r2SCAN+rVV10 predicts that La9Sb5O5 (P4/n) has a reflectance (450 nm) of 33 %, a reflectance (550 nm) of 34 %, a reflectance (633 nm) of 32 % and a reflectance (650 nm) of 31 %.
DFT (r2SCAN) gives NbCo4Ir (F-43m, #216) a reflectance (450 nm) of 57 %, a reflectance (550 nm) of 56 %, a reflectance (633 nm) of 58 % and a reflectance (650 nm) of 59 %.
DFT (r2SCAN) predicts that Sc6Au5 (Immm, #71) has a reflectance (450 nm) of 32 %, a reflectance (550 nm) of 35 %, a reflectance (633 nm) of 53 % and a reflectance (650 nm) of 55 %.
r2SCAN+rVV10 predicts that Sr2ZnAl (R3m, #160) has a reflectance (450 nm) of 50 %, a reflectance (550 nm) of 60 %, a reflectance (633 nm) of 66 % and a reflectance (650 nm) of 66 %.
DFT (r2SCAN) predicts that ErSi (Cmcm) has a reflectance (450 nm) of 45 %, a reflectance (550 nm) of 42 %, a reflectance (633 nm) of 41 % and a reflectance (650 nm) of 40 %.
DFT (r2SCAN) gives Zr3NbPd2 (P4/mmm) a reflectance (450 nm) of 51 %, a reflectance (550 nm) of 60 %, a reflectance (633 nm) of 64 % and a reflectance (650 nm) of 65 %.
DFT (r2SCAN) gives TbNiIn2 (Cmcm, #63) a reflectance (450 nm) of 46 %, a reflectance (550 nm) of 52 %, a reflectance (633 nm) of 53 % and a reflectance (650 nm) of 54 %.
DFT (r2SCAN) predicts that ZrAg3 (Pmmn, #59) has a reflectance (450 nm) of 45 %, a reflectance (550 nm) of 53 %, a reflectance (633 nm) of 55 % and a reflectance (650 nm) of 55 %.
DFT (r2SCAN) gives VW6Cr (Cmmm) a reflectance (450 nm) of 55 %, a reflectance (550 nm) of 56 %, a reflectance (633 nm) of 58 % and a reflectance (650 nm) of 58 %.
DFT (r2SCAN) predicts that RuRhGaSn (F-43m) has a reflectance (450 nm) of 40 %, a reflectance (550 nm) of 56 %, a reflectance (633 nm) of 50 % and a reflectance (650 nm) of 49 %.
DFT (r2SCAN) predicts that MgRh3Ga2 (P6/mmm) has a reflectance (450 nm) of 58 %, a reflectance (550 nm) of 64 %, a reflectance (633 nm) of 64 % and a reflectance (650 nm) of 64 %.
DFT (r2SCAN) gives Pd5Pt2Cu4 (C2/m, #12) a reflectance (450 nm) of 59 %, a reflectance (550 nm) of 64 %, a reflectance (633 nm) of 68 % and a reflectance (650 nm) of 69 %.
DFT (r2SCAN) predicts that La2Ni4AlSi (P-3m1, #164) has a reflectance (450 nm) of 49 %, a reflectance (550 nm) of 52 %, a reflectance (633 nm) of 56 % and a reflectance (650 nm) of 56 %.
DFT (r2SCAN) predicts that Ba2Au5Si2 (P4/mmm, #123) has a reflectance (450 nm) of 35 %, a reflectance (550 nm) of 47 %, a reflectance (633 nm) of 51 % and a reflectance (650 nm) of 52 %.
DFT (r2SCAN) gives Pt3Sn2Ge2 (C2/m, #12) a reflectance (450 nm) of 61 %, a reflectance (550 nm) of 61 %, a reflectance (633 nm) of 64 % and a reflectance (650 nm) of 65 %.
DFT (r2SCAN) predicts that Sr3Pd2Au2Ge4 (Immm, #71) has a reflectance (450 nm) of 40 %, a reflectance (550 nm) of 48 %, a reflectance (633 nm) of 49 % and a reflectance (650 nm) of 49 %.
r2SCAN+rVV10 gives NiHfTe (Cmcm) a reflectance (450 nm) of 44 %, a reflectance (550 nm) of 46 %, a reflectance (633 nm) of 47 % and a reflectance (650 nm) of 47 %.
DFT (r2SCAN) predicts that Ag5BiS6 (C2/m) has a reflectance (450 nm) of 29 %, a reflectance (550 nm) of 39 %, a reflectance (633 nm) of 52 % and a reflectance (650 nm) of 54 %.
DFT (r2SCAN) predicts that Ca2PdCu2 (Immm, #71) has a reflectance (450 nm) of 48 %, a reflectance (550 nm) of 46 %, a reflectance (633 nm) of 57 % and a reflectance (650 nm) of 58 %.
DFT (r2SCAN) gives BaZn5Ga7 (Imm2, #44) a reflectance (450 nm) of 81 %, a reflectance (550 nm) of 80 %, a reflectance (633 nm) of 81 % and a reflectance (650 nm) of 81 %.
DFT (r2SCAN) gives Sc2Pd3Cu4 (C2/m, #12) a reflectance (450 nm) of 51 %, a reflectance (550 nm) of 48 %, a reflectance (633 nm) of 46 % and a reflectance (650 nm) of 46 %.
DFT (r2SCAN) predicts that ScRuRhAl (Pmmm, #47) has a reflectance (450 nm) of 44 %, a reflectance (550 nm) of 45 %, a reflectance (633 nm) of 42 % and a reflectance (650 nm) of 41 %.
DFT (r2SCAN) gives CrNi2Pt (P4/mmm, #123) a reflectance (450 nm) of 66 %, a reflectance (550 nm) of 71 %, a reflectance (633 nm) of 68 % and a reflectance (650 nm) of 68 %.
DFT (r2SCAN) gives LaPtSn2 (Immm, #71) a reflectance (450 nm) of 47 %, a reflectance (550 nm) of 50 %, a reflectance (633 nm) of 48 % and a reflectance (650 nm) of 48 %.
DFT (r2SCAN) predicts that Y3Cu4Sn4 (Immm, #71) has a reflectance (450 nm) of 49 %, a reflectance (550 nm) of 49 %, a reflectance (633 nm) of 47 % and a reflectance (650 nm) of 48 %.
DFT (r2SCAN) gives NiPd2Sb4 (C2/m, #12) a reflectance (450 nm) of 63 %, a reflectance (550 nm) of 66 %, a reflectance (633 nm) of 65 % and a reflectance (650 nm) of 65 %.
DFT (r2SCAN) gives ErAl (Pbcm) a reflectance (450 nm) of 51 %, a reflectance (550 nm) of 55 %, a reflectance (633 nm) of 57 % and a reflectance (650 nm) of 58 %.
DFT (r2SCAN) predicts that SrNiP2 (Cmcm, #63) has a reflectance (450 nm) of 37 %, a reflectance (550 nm) of 43 %, a reflectance (633 nm) of 50 % and a reflectance (650 nm) of 51 %.
r2SCAN+rVV10 gives Cu2HgSnTeSe3 (Cm, #8) a reflectance (450 nm) of 29 %, a reflectance (550 nm) of 30 %, a reflectance (633 nm) of 30 % and a reflectance (650 nm) of 30 %.
DFT (r2SCAN) gives Ca2Pt4Al3 (Cmce, #64) a reflectance (450 nm) of 48 %, a reflectance (550 nm) of 56 %, a reflectance (633 nm) of 61 % and a reflectance (650 nm) of 63 %.
DFT (r2SCAN) predicts that Nb2IrGa (Pmmm, #47) has a reflectance (450 nm) of 55 %, a reflectance (550 nm) of 52 %, a reflectance (633 nm) of 52 % and a reflectance (650 nm) of 53 %.
DFT (r2SCAN) predicts that Ti2CrAg (P4/mmm) has a reflectance (450 nm) of 52 %, a reflectance (550 nm) of 54 %, a reflectance (633 nm) of 57 % and a reflectance (650 nm) of 57 %.